Computed values

[PBEsol on HSE06 geometries] rutile SnO2 (space group P42/mnm), complex formed by Zn substituting for Sn and Nb substituting for Sn, charge 0, spin 1/2, about Cs symmetry, nucleus: Nb with 6 O at 1.84 to 2.10 Å, part of the defect, 4.91 Å from the atom with the most spin (remark: transition-metal guests' couplings missed their lab check): ⁹³Nb isotropic hyperfine coupling constant = -0.76 MHz, anisotropic hyperfine constant b of ⁹³Nb (A∥ = a + 2b) = 0.09 MHz
[PBEsol on HSE06 geometries] C (space group Fd-3m), Nb on C's site, charge 0, spin 1/2, about D2d symmetry, nucleus: Nb with 12 C at 1.89 to 2.59 Å, part of the defect and with the most spin (remark: transition-metal guests' couplings missed their lab check; much of the isotropic part may be the PAW potential's error; the PAW potential put a test molecule's isotropic part far off; the orbital term is left out, and may be large): ⁹³Nb isotropic hyperfine coupling constant = -43.8 MHz